Simulation summary

| Compound | Method | Remark | Result |
|---|---|---|---|
| adsorbed Na monomer on TiN(111) with a full NH overlayer that continues the N sublattice | r²SCAN+rVV10 | this method missed its lab check on barriers; an idealized termination | lowest hopping diffusion barrier 0.320 eV |
| reaction Zr(N(CH3)2)* + H* → Zr* + HN(CH3)2* on Al-terminated D023-ZrAl3(110) | harmonic transition-state theory on RPBE//rev-vdW-DF2 | - | 200 °C forward rate constant per site at unit coverages, log10(k/s⁻¹) -14.9; 300 °C forward rate constant per site at unit coverages, log10(k/s⁻¹) -10.2; 400 °C forward rate constant per site at unit coverages, log10(k/s⁻¹) -6.9; log10 of the site-normalized backward rate constant in s⁻¹ at unit coverages, 300 °C -1.5 |